| crystal | space group | case | expt. | theory | remark | result |
|---|---|---|---|---|---|---|
| ZnMg5Se4Te2 | P3m1 | - | - | vdW-DF3-opt1 | doubtful: it includes the strain energy of another functional's geometry | formation energy -1.0 eV/atom |
| rhombohedral InGa₂BP₄ | R3m | - | - | r²SCAN | - | shear modulus (Hill average) 51.28 GPa; Young's modulus (Hill average) 129.0 GPa; elastic constant C11 150.0 GPa; elastic constant C12 54.91 GPa; elastic constant C13 45.23 GPa |
| tetragonal Pd₄GeSi | P4/mmm | - | - | DFT-LDA | - | calculated band gap 0.0 eV |
| FeSnNi6 | P4/mmm | - | - | MACE-MPA-0 (machine-learned potential) | - | volume 12 Å³/atom |
| orthorhombic CIN | Pmmn | - | - | r2SCANh | - | calculated band gap 5.2 eV |
| tetragonal RuNi₃Cu₄ | P4̄m2 | - | - | r²SCAN | - | density of states within about 0.2 eV of the Fermi level 0.622 states/eV per atom; spin polarisation near the Fermi level -42.55 %; largest spin moment on one atom 1.617 μB |
| VMo7 | P4/mmm | - | - | rVV10 | - | density of states within about 0.2 eV of the Fermi level 0.556 states/eV per atom |
| sigma-Ta₂Al | P4₂/mnm | -0.5% [100] uniaxial strain | - | optPBE-vdW | - | density of states within about 0.4 eV of the Fermi level 0.638 states/eV per atom |
| orthorhombic Mg₅S₃Te₂ | Immm | - | - | GGA-PBEsol | - | elastic Debye temperature 399.6 K |
| rhombohedral Sn₂Te₃ | R3̄m | under biaxial strain of +1.2% in the (0001) plane | - | rev-vdW-DF2 | - | density of states within about 0.2 eV of the Fermi level 0.563 states/eV per atom; mean in-plane stress, positive in tension 0.371 GPa |
| tetragonal Mg₂CdHgSe₄ | I4̄2m | - | - | GGA-PBEsol | - | elastic constant C13 43.70 GPa; elastic constant C33 57.79 GPa; elastic constant C44 21.25 GPa; Poisson's ratio (Hill average) 0.365; longitudinal speed of sound in a polycrystal 3.662 km/s; transverse speed of sound in a polycrystal 1.686 km/s |
| orthorhombic Ag₁₀Au₂In₃Bi | Pmmm | - | - | MACE-MPA-0 (machine-learned potential) | - | volume 20 Å³/atom |
| monoclinic TiV₂NbO₈ | P2/m | - | - | GGA-PBEsol | - | density of states within about 0.4 eV of the Fermi level 0.504 states/eV per atom; spin polarisation near the Fermi level 84.56 %; largest spin moment on one atom 1.236 μB |
| tetragonal BaVO₂H | P4/mmm | - | - | AM05 | - | elastic constant C13 65.53 GPa; elastic constant C33 167.4 GPa; elastic constant C44 82.22 GPa; largest spin moment on one atom 1.673 μB; Poisson's ratio (Hill average) 0.222; longitudinal speed of sound in a polycrystal 6.288 km/s |
| tetragonal CdHgO₂ | I4̄2d | - | - | LDA+U | - | calculated band gap 0.0 eV |
| Pt5Cd | Cmmm | - | - | LAK | - | formation energy -0.2 eV/atom |
| orthorhombic Ni₃Ag₅ | Cmmm | magnetic moments reversed on every other (100) plane | - | GGA-PBEsol | - | density of states within about 0.4 eV of the Fermi level 1.244 states/eV per atom; largest spin moment on one atom 0.239 μB; energy relative to the ferromagnetic start -0.85 meV per Ni atom |
| monoclinic Ba₄Zn₂PNAs₂ | Pm | under biaxial strain of -1.5% in the (001) plane, other dimensions fixed | - | r²SCAN | doubtful | hole mass (harmonic mean over directions) 0.328 m_e |
| tetragonal Fe₄Pd₄Ni | I4/mmm | - | - | r²SCAN | - | calculated band gap 0.0 eV |
| Fe2ZnGa | I4/mmm | - | - | HISS | - | density of states within about 0.4 eV of the Fermi level 0.247 states/eV per atom; largest spin moment on one atom 2.997 μB |
| hexagonal W₂Fe₃Si | P6₃/mmc | uud state | - | DFT-LDA | doubtful | energy relative to the parallel start 49.40 meV per Fe atom |
| cubic FeBiO₃ | - | - | FeBiO3 (perovskite): saturation moment per atom 0.01 μB (in a saturating field, 5 K, weak ferromagnetism of canted antiferromagnet, epitaxial film, SQUID magnetometry) | GGA-PBEsol | not the ground state | net magnetic moment 0.0 μB/atom |
| cubic LiMgPtPb | F4̄3m | - | - | LDA (VWN) | - | calculated band gap 0.0 eV |
| triclinic C₁₆H₂₂Br₆F₂P₂Sn | P1̄ | - | - | SevenNet-l3i5+D3(BJ) (machine-learned potential) | - | lowest optical phonon at the zone centre (negative if imaginary) 17.59 cm⁻¹ |
| tetragonal Y₂Ni₃AlGe₄ | P4̄m2 | - | - | r²SCAN | - | lattice constant a 3.995 Å; lattice constant c 10.22 Å; density 6.833 g/cm³; mean distance to the nearest neighbour 2.513 Å |
| RTP (RbTiPO₅) | - | - | - | TASK | doubtful | hole mass (harmonic mean over directions) 2.078 m_e |
| triclinic MnTiF₆ | P1̄ | under biaxial strain of -1% in the (010) plane | - | HSE12s | - | largest spin moment on one atom 4.466 μB |
| trigonal Ba₃Nb₂SnO₉ | P3̄m1 | - | - | r²SCAN | - | lattice constant a 5.826 Å; lattice constant c 7.123 Å; density 6.824 g/cm³; mean distance to the nearest neighbour 2.220 Å; shortest distance from Sn to its first shell of neighbours 2.071 Å; longest distance from Sn to its first shell of neighbours 2.071 Å |
| monoclinic Fe₂Pt₃Ni₂ | Cm | - | - | r²SCAN | - | density of states within about 0.2 eV of the Fermi level 0.765 states/eV per atom; spin polarisation near the Fermi level -58.08 %; largest spin moment on one atom 3.240 μB |
| tetragonal MgPb₄SSe₄ | I4/m | under biaxial strain of -1% in the (001) plane | - | HSE | - | hole mass (harmonic mean over directions) 0.207 m_e; energy relative to the unstrained cell 2.471 meV/atom; mean in-plane stress, positive in tension -1.457 GPa |
| tetragonal AuCu₂Li | I4̄m2 | under biaxial strain of +2.4% in the (110) plane | - | optB88-vdW | - | volume 14 Å³/atom |
| monoclinic K₂CN₂ | C2/m | - | - | optB88-vdW | - | calculated band gap 3.4 eV |